Simulation summary

compound, space group, method, result
rhombohedral Ti6ScGe4, R-3m, r²SCAN, average Sc Bader charge 1.55 e; average Ti Bader charge 0.93 e; average Ge Bader charge -1.78 e
YPS4, I41/acd, r²SCAN, average Y Bader charge 2.07 e; average P Bader charge 1.68 e; average S Bader charge -0.94 e
orthorhombic BiPd2Mg6, Immm, r²SCAN, average Mg Bader charge 1.40 e; average Pd Bader charge -3.07 e; average Bi Bader charge -2.24 e
monoclinic Pt2YB2, C2/c, r²SCAN, average Y Bader charge 1.87 e; average Pt Bader charge -0.94 e; average B Bader charge 0.01 e